Computed values

Formula & Space group & Case & Method & Remark & Result \\
\hline
Pt$_{5}$S$_{4}$Se$_{3}$Te$_{3}$ & P1, No. 1 & neutral Se vacancy defect (VSe) (site 1 of 3), 30-site supercell & HISS & - & electronic DOS in a window of about ±0.4 eV centered on the Fermi energy 0.145 states/eV per atom \\
ZrTi$_{2}$V$_{6}$Mn$_{3}$ & Immm, No. 71 & - & HSE & - & electronic DOS in a window of about ±0.4 eV centered on the Fermi energy 0.656 states/eV per atom; mixing enthalpy with respect to Immm TiV$_{2}$Mn and Immm ZrV$_{2}$Mn 3.322 meV atom⁻¹ \\
MnWN$_{2}$ & P6$_{3}$/mmc, No. 194 & neutral N vacancy defect (VN), 32-site supercell & GGA-PBEsol & - & electronic DOS in a window of about ±0.4 eV centered on the Fermi energy 0.531 states/eV per atom; spin polarization P close to the Fermi level -5.56 %; maximum spin magnetic moment on a single atom 2.430 Bohr magnetons \\
NbW$_{3}$Se$_{5}$Te$_{3}$ & Cm, No. 8 & - & rVV10 & doubtful: it relaxed to a cell whose proportions differ from the given one's by over 8% & electronic DOS in a window of about ±0.4 eV centered on the Fermi energy 0.475 states/eV per atom \\
TaNb$_{2}$Mo$_{3}$ & P4/mmm, No. 123 & vanadium atom occupying a Nb lattice site, 1 out of 8 & GGA-PBEsol & - & electronic DOS in a window of about ±0.4 eV centered on the Fermi energy 0.719 states/eV per atom \\
TaW$_{3}$S$_{2}$Se$_{6}$ & P3m1, No. 156 & neutral Se vacancy defect (VSe) (site 2 of 6), 36-site supercell & rev-vdW-DF2 & doubtful: the average over energy may be far from the value at the Fermi level itself, and can even change the other way & electronic DOS in a window of about ±0.4 eV centered on the Fermi energy 0.245 states/eV per atom \\
Ag$_{3}$Al$_{5}$ & P3m1, No. 156 & - & SCAN+rVV10 & - & electronic DOS in a window of about ±0.4 eV centered on the Fermi energy 0.349 states/eV per atom \\
Ti$_{4}$InSnC$_{2}$ & P$\bar{6}$m2, No. 187 & neutral Sn vacancy defect (VSn), 32-site supercell & HSE & - & electronic DOS in a window of about ±0.4 eV centered on the Fermi energy 0.362 states/eV per atom \\